Calculated properties

| formula | system | theory | remark | result |
|---|---|---|---|---|
| Ge(111) with one Br on each top Ge atom | etch step (*Ge)3GeBr + HF(g) → (*Ge)3GeF + HBr(g) (HF replacing Br), 1.25 nm² cell | transition-state theory on r2SCAN+rVV10 | this method missed its lab check on barriers; a higher saddle may lie on the way | log10 of the rate in s⁻¹ at which a free site reacts over the barrier with the gas at 1 Torr, 25 °C -16.5; log10 of the rate in s⁻¹ at which a free site reacts over the barrier with the gas at 1 Torr, 250 °C -8.2; log10 of the rate in s⁻¹ at which a free site reacts over the barrier with the gas at 1 Torr, 600 °C -3.7; log10 of the unimolecular rate constant in s⁻¹ at 25 °C, adsorbed state to transition state -11.2; log10 of the unimolecular rate constant in s⁻¹ at 250 °C, adsorbed state to transition state -1.7 |
| (101)-oriented alpha-cristobalite SiO2 with a silanol number of 4.9 OH/nm2 (all single silanols) | reaction Sn-O-H* + GaMe3 → Sn-O-GaMe2* + CH4 (next cycle's ligand exchange; following O-H* + SnCl4 → O-SnCl3* + HCl and then O-SnCl3* + H2O → O-SnCl2(OH)* + HCl and then O-SnCl2(OH)* + H2O → O-SnCl(OH)2* + HCl and then O-SnCl(OH)2* + H2O → O-Sn(OH)3* + HCl; the grafted Sn is bonded to one O and one OH of the surface), 1.63 nm² cell | transition-state theory on r2SCAN+rVV10 | this method missed its lab check on barriers; the starting surface has a lower form | decadic logarithm of the rate of passage over the barrier (s⁻¹ per empty site) starting from gas at 1 Torr and 200 °C 3.3; decadic logarithm of the rate of passage over the barrier (s⁻¹ per empty site) starting from gas at 1 Torr and 300 °C 2.9; decadic logarithm of the rate of passage over the barrier (s⁻¹ per empty site) starting from gas at 1 Torr and 400 °C 2.5; common logarithm of the rate coefficient in s⁻¹ for reaction from the adsorbed state at T = 100 °C 3.3; common logarithm of the rate coefficient in s⁻¹ for reaction from the adsorbed state at T = 200 °C 5.2; common logarithm of the rate coefficient in s⁻¹ for reaction from the adsorbed state at T = 300 °C 6.4 |